First-principles data

At the r2SCAN on HSE06 geometries level, a substitutional iridium impurity at the zirconium site in m-zirconium(IV) oxide (charge +1, spin 1, about C1 symmetry, nucleus: Zr with 7 O at 2.02 to 2.37 Å, 3.43 Å from the atom with the most spin) (remark: hardly checked against measurements for such a metal; the ground state is unsure; the isotropic part is numerically unsure by about 3 MHz; the isotropic part lacks core polarization; in a test radical the isotropic part was over 25% off the all-electron value) shows an isotropic ⁹¹Zr HFCC of -4.92 MHz.